Ta2Nb2WC5 (Imm2, no. 44) | BLYP (remark: doubtful: it includes the strain energy of another functional's geometry) | enthalpy of formation: -0.49 eV/atom
Cd3In2GeO8 (Cm, no. 8) | LDA | enthalpy of formation: -1.63 eV/atom
SbVS4 (P-6m2, no. 187) | LDA (remark: doubtful: it includes the strain energy of another functional's geometry) | enthalpy of formation: -0.43 eV/atom
AuInSe2 (P3m1, no. 156) | PET-MAD-S 1.6 (machine-learned potential) | enthalpy of formation: -0.33 eV/atom
Ga2S2Te (I41md, no. 109) | SevenNet-l3i5 (machine-learned potential) | enthalpy of formation: -0.57 eV/atom
CoTi2 (Fm-3m, no. 225) | GGA-PBE | enthalpy of formation: -0.05 eV/atom
ferroelectric lithium niobate (R3c, no. 161), space group Cc before optimization | SevenNet-l3i5 (machine-learned potential) | enthalpy of formation: -2.48 eV/atom [observed: formation enthalpy = -1338 kJ/mol]
ordered Hf0.5Ti0.5NbSi2 (Pm, no. 6) | r²SCAN | enthalpy of formation: -0.72 eV/atom
GeZrO4 (P-4m2, no. 115) | GGA-PBE | enthalpy of formation: -2.29 eV/atom
BiNbI8 (C2/m) | LDA (remark: doubtful: it includes the strain energy of another functional's geometry) | enthalpy of formation: -0.76 eV/atom
AlB3N3P (Cm, no. 8) | r²SCAN (remark: doubtful: it includes the strain energy of another functional's geometry) | enthalpy of formation: -0.66 eV/atom
MgLiSn (F-43m, no. 216) | SCAN | enthalpy of formation: -0.12 eV/atom
AgInSTe (I212121, no. 24) | r²SCAN (remark: doubtful: it includes the strain energy of another functional's geometry) | enthalpy of formation: -0.44 eV/atom
HfZrGe2O8 (P-4m2) | MACE-MPA-0 (machine-learned potential) | enthalpy of formation: -2.47 eV/atom
ordered InSe0.5S0.5 (Pm, no. 6) | r2SCAN+D3(BJ) | enthalpy of formation: -0.70 eV/atom
Fe7Co6Ni (P2/m, no. 10) | revPBE (remark: doubtful: it includes the strain energy of another functional's geometry) | enthalpy of formation: -0.08 eV/atom
ScYAl4N6 (Cm, no. 8) | GGA-PBEsol | enthalpy of formation: -1.56 eV/atom
ZrNbCN (P4/mmm, no. 123) | GGA-PBEsol | enthalpy of formation: -1.15 eV/atom
Ru2Pt (P63/mmc) | WC (remark: doubtful: it includes the strain energy of another functional's geometry) | enthalpy of formation: 0.02 eV/atom
InB2Sb3 (Fmm2, no. 42) | rev-vdW-DF2 | enthalpy of formation: 0.76 eV/atom
FeNi (Pm-3m, no. 221) | SCAN (remark: doubtful: it includes the strain energy of another functional's geometry) | enthalpy of formation: -0.01 eV/atom
LiCd5O3F5 (R3m, no. 160) | MS2 (remark: doubtful: it includes the strain energy of another functional's geometry) | enthalpy of formation: -1.72 eV/atom
PdNi (R-3m) | GGA-PBEsol (remark: doubtful: it includes the strain energy of another functional's geometry) | enthalpy of formation: 0.09 eV/atom
Ag2ClF (P4/mmm, no. 123) | LDA | enthalpy of formation: -0.70 eV/atom